Simulation summary

1. BaBiO6Rh (P312, trigonal), (11-20) surface, 8.1 Å thick film: PBEsol valence band maximum below the vacuum level 6.02 eV
2. Ni2PtSi4 (R-3m, rhombohedral), (11-20) surface, 5.5 Å thick film: HSE06 theoretical electronic band gap 0.00 eV
3. Se2V (Cmce, orthorhombic), two-dimensional (2D) nanosheet, 1 layer thick: LDA electron affinity χ 5.57 eV
4. HfIr9Sc2 (P4/mmm, tetragonal), B(i)^0, 24 atoms/cell: r²SCAN average DOS within approximately ±0.4 eV of the Fermi level 0.703 states/eV per atom
5. AlCl6In (C2, monoclinic), two-dimensional (2D) nanosheet, 4-layer: PBEsol+D3 electron affinity χ 3.91 eV
6. Ag3Hf3HgMg2Ti3 (Cmm2, orthorhombic): r²SCAN bulk modulus K 95 GPa
7. Pd4AuIn (C2/m), (010) surface, 3.9 Å film: r²SCAN average DOS within approximately ±0.2 eV of the Fermi level 0.691 states/eV per atom
8. AgNbRb2Se4 (Fddd, orthorhombic), (100) surface, 7.5 Å thick film: r²SCAN work function Φ 3.84 eV